Calculated properties

PBE0-D3(BJ)/SMD//B3LYP-D4 gives the aqueous reaction H2O + [Si(OH)3(OIn(OH)3)]⁻ → Si(OH)4 + [In(OH)4]⁻ (1 M undissociated species in pure water, implicit solvent only) (remark: checked against only a few measurements) a ΔG at 25 °C of 22.9 kJ/mol.

DLPNO-CCSD(T)/CBS//B3LYP-D4 plus ωB97M-V/SMD solvation predicts that the aqueous reaction HOOCCOOH + Al(OH)2(OAl(OH)2(H2O))(H2O) → Al(OH)2(OC(O)(C(O)(OH)))(H2O) + Al(OH)3(H2O) (1 M undissociated species in pure water, implicit solvent only) (remark: checked against only a few measurements) has a ΔG at 25 °C of 16.6 kJ/mol.

PBE0-D3(BJ)/SMD//B3LYP-D4 gives the solution-phase reaction H₂O₂ + GaCl₂(PH₂)(H₂O) → H₂O + GaCl₂(OPH₂)(H₂O) (solvent: water) (1 M undissociated species in pure water, implicit solvent only) (remark: checked against only a few measurements) a ΔG at 25 °C of -310.6 kJ/mol.

ωB97M-V/C-PCM//B3LYP-D4 gives the aqueous reaction H3PO4 + Zn(OH)(OGa(OH)2(H2O))(H2O)2 → P(O)(OH)2(OGa(OH)2(H2O)) + Zn(OH)2(H2O)2 (1 M undissociated species in pure water, implicit solvent only) (remark: checked against only a few measurements) a ΔG at 25 °C of 44.8 kJ/mol.

r²SCAN-D4/SMD//B3LYP-D4 predicts that the conversion of H₂O + Ti(OH)₃(OTiF(OH)₂) to TiF(OH)₃ + Ti(OH)₄ in water (1 M undissociated species in pure water, implicit solvent only) (remark: checked against only a few measurements) has a ΔG at 25 °C of 9.9 kJ/mol.

ωB97M-V/SMD//B3LYP-D4 gives the aqueous reaction H2O2 + H14OSi9 (SMILES O[Si]12[SiH2][SiH]3[SiH2][SiH]([SiH2][SiH]1[SiH2]3)[SiH2]2) → H2O + H14O2Si9 (SMILES O[Si]12O[SiH2][SiH]3[SiH2][SiH]([SiH2][SiH]1[SiH2]3)[SiH2]2) (1 M undissociated species in pure water, implicit solvent only) (remark: checked against only a few measurements) a ΔG at 25 °C of -508.2 kJ/mol and an electronic reaction energy ΔE of -525.0 kJ/mol.

PBE0-D3(BJ)/SMD//B3LYP-D4 gives the solution-phase reaction Si(CH₃)₃(NHSiH₃) + HF → SiF(CH₃)₃ + SiH₃(NH₂) (solvent: water) (1 M undissociated species in pure water, implicit solvent only) (remark: checked against only a few measurements; the continuum hydrates HF too weakly) a ΔG at 25 °C of -78.3 kJ/mol.

ωB97M-V/C-PCM//B3LYP-D4 predicts that the solution-phase reaction H₂O₂ + GeHF(SiH₃)₂ → H₂O + GeF(OH)(SiH₃)₂ (solvent: water) (1 M undissociated species in pure water, implicit solvent only) (remark: checked against only a few measurements) has a ΔG at 25 °C of -367.8 kJ/mol.

r²SCAN-D4/SMD//B3LYP-D4 gives the solution-phase reaction SiHF₂(GeH₃) + H₂O₂ → SiHF₂(OGeH₃) + H₂O (solvent: water) (1 M undissociated species in pure water, implicit solvent only) (remark: checked against only a few measurements) a ΔG at 25 °C of -471.6 kJ/mol.

r²SCAN-D4/SMD//B3LYP-D4 predicts that the aqueous reaction HF + Si(OH)(OSiH3)(NHSiH3)2 → SiH3(NH2) + SiF(OH)(OSiH3)(NHSiH3) (undissociated molecules at 1 mol/L in pure water, no explicit solvent) (remark: checked against only a few measurements; the continuum hydrates HF too weakly) has a ΔG at 25 °C of -74.9 kJ/mol.

DLPNO-CCSD(T)/CBS//B3LYP-D4 plus ωB97M-V/SMD solvation gives the solution-phase reaction Si(CH₃)₂(OSiH₃)₂ + HF → SiF(CH₃)₂(OSiH₃) + SiH₃(OH) (solvent: water) (1 M undissociated species in pure water, implicit solvent only) (remark: checked against only a few measurements; the continuum hydrates HF too weakly) a ΔG at 25 °C of -31.5 kJ/mol.

r²SCAN-D4/SMD//B3LYP-D4 gives the aqueous reaction SiF2(NHSiH3)2 + H2O → SiH3(NH2) + SiF2(OH)(NHSiH3) (undissociated molecules at 1 mol/L in pure water, no explicit solvent) (remark: checked against only a few measurements) a ΔG at 25 °C of -36.4 kJ/mol.

r²SCAN-D4/SMD//B3LYP-D4 predicts that the solution-phase reaction Si(NH₂)₃(NHBH₂) + HF → BH₂(NH₂) + SiF(NH₂)₃ (solvent: water) (1 M undissociated species in pure water, implicit solvent only) (remark: ωB97M-V favors borates' fluorination far too much, to judge by measurements; the continuum hydrates HF too weakly) has a ΔG at 25 °C of -107.2 kJ/mol.

PBE0-D3(BJ)/SMD//B3LYP-D4 gives the aqueous reaction HCl + Zr(OH)3(OSi(OH)3) → Si(OH)4 + ZrCl(OH)3 (undissociated molecules at 1 mol/L in pure water, no explicit solvent) (remark: checked against only a few measurements) a ΔG at 25 °C of -32.3 kJ/mol.

ωB97M-V/C-PCM//B3LYP-D4 predicts that the aqueous reaction Si(CH3)3(OSi(OH)3) + H2SO4 → Si(CH3)3(OS(O)2(OH)) + Si(OH)4 (1 M undissociated species in pure water, implicit solvent only) (remark: checked against only a few measurements) has a ΔG at 25 °C of -2.8 kJ/mol.

ωB97M-V/SMD//B3LYP-D4 gives the solution-phase reaction NH₂OH + Si(OH)₂(GeH₃)₂ → Si(OH)₂(GeH₃)(ONH₂) + GeH₄ (solvent: water) (1 M undissociated species in pure water, implicit solvent only) (remark: checked against only a few measurements) a ΔG at 25 °C of -97.1 kJ/mol and an electronic reaction energy ΔE of -93.6 kJ/mol.

DLPNO-CCSD(T)/CBS//B3LYP-D4 plus ωB97M-V/SMD solvation predicts that the aqueous reaction HCl + GaCl2(NH2)(H2O) → NH3 + GaCl3(H2O) (undissociated molecules at 1 mol/L in pure water, no explicit solvent) (remark: checked against only a few measurements) has a ΔG at 25 °C of -5.7 kJ/mol.

PBE0-D3(BJ)/SMD//B3LYP-D4 gives the solution-phase reaction SiF(SiH₃)₃ + H₂O₂ → SiF(SiH₃)₂(OSiH₃) + H₂O (solvent: water) (1 M undissociated species in pure water, implicit solvent only) (remark: checked against only a few measurements) a ΔG at 25 °C of -490.4 kJ/mol.

ωB97M-V/SMD//B3LYP-D4 predicts that the aqueous reaction HCl + GeH2(GeH3)2 → GeH2Cl(GeH3) + GeH4 (undissociated molecules at 1 mol/L in pure water, no explicit solvent) (remark: checked against only a few measurements) has a ΔG at 25 °C of -45.0 kJ/mol and an electronic reaction energy ΔE of -40.9 kJ/mol.

ωB97M-V/SMD//B3LYP-D4 gives the solution-phase reaction H₂O + In(OH)₂(SbH₂)(H₂O) → In(OH)₃(H₂O) + SbH₃ (solvent: water) (1 M undissociated species in pure water, implicit solvent only) (remark: checked against only a few measurements) a ΔG at 25 °C of 53.5 kJ/mol and an electronic reaction energy ΔE of 76.3 kJ/mol.

DLPNO-CCSD(T)/CBS//B3LYP-D4 plus ωB97M-V/SMD solvation gives the aqueous reaction H2O + Ge(OH)3(OGeH3) → GeH3(OH) + Ge(OH)4 (undissociated molecules at 1 mol/L in pure water, no explicit solvent) (remark: checked against only a few measurements) a ΔG at 25 °C of 0.4 kJ/mol.

ωB97M-V/C-PCM//B3LYP-D4 gives the solution-phase reaction CH₃C(O)OOH + SiH₂F(GeH₃) → CH₃COOH + SiH₂F(OGeH₃) (solvent: water) (1 M undissociated species in pure water, implicit solvent only) (remark: checked against only a few measurements) a ΔG at 25 °C of -463.9 kJ/mol.

LC-ωPBE-D3(BJ)/SMD//B3LYP-D4 predicts that the solution-phase reaction HCl + SiF(OH)₂(OSiH₃) → SiH₃(OH) + SiFCl(OH)₂ (solvent: water) (1 M undissociated species in pure water, implicit solvent only) (remark: checked against only a few measurements) has a ΔG at 25 °C of 20.5 kJ/mol.

DLPNO-CCSD(T)/CBS//B3LYP-D4 plus ωB97M-V/SMD solvation gives the aqueous reaction CH3C(O)OOH + H14OSi9 (SMILES O[Si]12[SiH2][SiH]3[SiH2][SiH]([SiH2][SiH]1[SiH2]3)[SiH2]2) → CH3COOH + H14O2Si9 (SMILES O[Si]12O[SiH]3[SiH2][SiH]([SiH2][SiH]([SiH2]3)[SiH2]1)[SiH2]2) (1 M undissociated species in pure water, implicit solvent only) (remark: checked against only a few measurements) a ΔG at 25 °C of -512.5 kJ/mol.